Computed values

[MACE-MPA-0+D3(BJ) (machine-learned potential)] Hg3Be2S5 (R3m): formation enthalpy = -0.43 eV atom⁻¹
[DFT-PBEsol] VCu7 (Fm-3m): formation enthalpy = 0.15 eV atom⁻¹